{"formula": "SnSi3", "sg": "P-4m2", "case": "+3% uniaxial strain along [100]", "xc": "GW (G0W0@r2SCAN)", "theoretical energy gap [eV]": 0.7}
{"formula": "Y3CuZn2", "sg": "P-3m1", "xc": "DFT-PBEsol", "resistivity–mean free path product in the basal plane [10⁻¹⁶ Ω m²]": 15.66, "ρλ along the c-axis [10⁻¹⁶ Ω m²]": 22.54, "Poisson's ratio from the Hill-averaged bulk and shear moduli": 0.289, "longitudinal sound speed in the polycrystalline material [km/s]": 4.395, "aggregate shear-wave velocity VS [km/s]": 2.393, "elastic-constant Debye temperature TD [K]": 286.9}
{"formula": "HfTaW2Si2", "sg": "Fmm2", "xc": "revTPSS", "theoretical energy gap [eV]": 0.0}
{"formula": "SrZn2GaSi", "sg": "I4mm", "xc": "HSE12s", "atomic volume [Å³ per atom]": 20}
{"formula": "Ir2Al3", "sg": "P-3m1", "xc": "DFT-HSE06", "atomic volume [Å³ per atom]": 15}
{"formula": "NbAgCu4", "sg": "F-43m", "xc": "DFT-HSE06", "remark": "without LO-TO splitting", "highest optical phonon frequency at Γ [1/cm]": 342}
{"formula": "SrPdRhGe2", "sg": "I-4m2", "xc": "PET-OMat-S (machine-learned potential)", "compression modulus [GPa]": 70}
{"formula": "Mg2Te3O", "sg": "P2_1", "xc": "DFT-HSE06", "theoretical minimum vertical band gap [eV]": 1.987}